Calculated properties

an additional N atom in a-Ti₃₇Al₂₇C₃₆ (mean over cells, without zero-point energy) was studied in r2SCAN (remark: not checked against measurements; for H in metallic glasses such barriers are mostly above the measured ones; a learned potential made the glass), where its activation energy Qp for permeation from gaseous N₂ on a per-atom basis equals -0.61 eV. The W impurity on the (110) surface of Mo (#229) (unreconstructed, with the step along [1-11], on the vicinal (5 4 -1) surface with terraces 11.5 Å wide, one W per 8.1 Å of step, with W in place of a top-layer Mo atom at the step's foot) was studied in r2SCAN+rVV10 on rescaled PBEsol geometries, where its local magnetic moment on W equals 0.0 μ_B. An O atom (bonded to 3 In and 1 Ga at 1.99 to 2.24 Å) in amorphous In-Ga-Zn oxide (In:Ga:Zn = 3:1:1) (defect-free, quenched sample 4) was studied in r2SCAN (remark: such values missed their lab check; a learned potential made the glass), where its ¹⁷O C_Q equals -1.35 MHz and its asymmetry ηQ of the quadrupole coupling tensor equals 0.67. Within RPBE + Boltzmann transport with electron-phonon scattering, Heusler Ni2ZrIn (Fm-3m) (remark: the same calculation in r2SCAN missed its lab check on Hall coefficients for a constant mean free path) is found to have an ordinary low-field Hall coefficient RH at 295 K (negative for electrons) of -0.373 ×10⁻¹⁰ m³/C and a 295 K carrier Hall mobility (phonon scattering only) of 0.82 cm²/(V s). An O atom (bonded to 3 Ga; 2.89 Å from the defect) at an O vacancy (charge 0; the missing O was bonded to 3 Ga; nearest metals Ga at 1.4 Å, Ga at 1.5 Å, Ga at 2.3 Å, Ga at 3.2 Å and Ga at 3.6 Å) in am-Ga₂O₃ was studied in r2SCAN (remark: not checked against measurements; a learned potential made the glass; with the core hole its sign may differ), where its initial-state contribution to the O 1s binding energy shift from the average over O atoms in the defect-free film equals 0.01 eV and its defect-induced initial-state shift in the O 1s binding energy of the same atom equals 0.03 eV. Pt_Ti in Si₂Ti (#70) (rich limits set by the pure elements or spontaneous vacancies, ignoring other compounds) was studied in optB86b-vdW on r2SCAN geometries (remark: not checked against measurements), where its Pt impurity formation energy in the Ti-rich limit, referenced to bulk Pt equals 1.24 eV and its Pt impurity formation energy in the Si-rich limit, referenced to bulk Pt equals -0.41 eV. A self-supporting film (orientation (111), thickness 1.1 nm) of Rh (#225) (5 atomic layers, with 8 N atoms/nm² adsorbed in an ordered layer on the top face, 300 K, current along [10-1]) was studied in RPBE on rescaled r2SCAN geometries (remark: not checked against measurements; functionals differ widely on its moments), where its conductance per unit width in the ballistic limit equals 21.8 G₀/nm, its ballistic conductance per unit cross-sectional area equals 1.52 ×10¹⁵ S/m², its conductance per unit cross section relative to bulk in the ballistic limit equals 0.673, its bulk-normalized conductivity (CRTA, same τ as bulk) equals 0.428 and its ballistic conductance ratio G/G_clean (same crystallographic direction) equals 0.835. Within PBEsol + Landauer transport, the P-doped (213̄1) twin boundary in hcp Ru (interstitial, 3.21 solute atoms per nm²) (remark: the same calculation in r2SCAN missed its lab check on pure metals' clean boundaries; may not be converged) is found to have a change in specific resistance relative to the clean grain boundary of -0.026 fΩ m², a RA of 0.741 fΩ m², a mean electron reflectance of 52.8 % and a Landauer conductance per unit area of 0.7117 ×10¹⁵ S/m². the gas-phase reaction Ru(cymene)(chd) → Ru(cyclo[C(CH3)CHCHC(CHCH3)CHCH])(chd) + CH3 (chd: 1,3-cyclohexadiene, cymene: p-cymene) was studied in ωB97M(2)//PBE0-D3(BJ) (remark: not checked against measurements), where its ΔH_298K of reaction equals 338.1 kJ mol⁻¹. CO on clean MgO(100) (coverage 0.71 per nm², intact) was studied in ωB97M-V//r2SCAN+rVV10, where its E_ads (negative for stable adsorption) equals -0.23 eV. a Pca2_1 HfO₂ (101) slab in vacuum (4 cation layers) (polar axis c, 1×2 cell, with 1 × (O²⁻ added on the positive face and O²⁻ taken off on the negative face) per 73 Å² cell) was studied in HSE06 on r2SCAN+rVV10 geometries (remark: not checked against measurements), where its relative energy of the parent bulk polymorph, referenced to bulk monoclinic P21/c equals 72.4 meV per cation. Within r2SCAN+rVV10, substitutional C on the S site in a freestanding puckered GeS monolayer (remark: a lower bound, as the guest's own compounds aren't counted; not checked against measurements) is found to have a neutral formation energy, Ge-rich, with C from graphite of 3.66 eV and a neutral formation energy, S-rich, with C from graphite of 3.99 eV.